First-principles data

- MnSb2Te4 (P-1, No. 2), In at the Mn position (site 2 of 2), 1 in 4: GAM (remark: not the ground state; doubtful: the moment doesn't fit the electron count, so bands are partly filled on this k-mesh) M_tot per cell 14.7 μ_B, largest local magnetic moment (spin contribution) 4.285 μ_B
- Al7P2As3Sb2 (R3m, No. 160), neutral Al self-interstitial, 56-atom cell: LDA (remark: doubtful) M_tot per cell 0.000 μ_B, largest local magnetic moment (spin contribution) 0.000 μ_B
- ordered CdSe0.125Te0.875 (P3m1, No. 156), Bi at the Te position (site 1 of 7), 1 in 21: r²SCAN (remark: doubtful: the moment doesn't fit the electron count, so bands are partly filled on this k-mesh) M_tot per cell 0.556 μ_B, largest local magnetic moment (spin contribution) 0.150 μ_B
- beta-Si3N4 (P63/m), Nb substituting for Si, 4.17% Nb: r2SCAN-L M_tot per cell 1 μ_B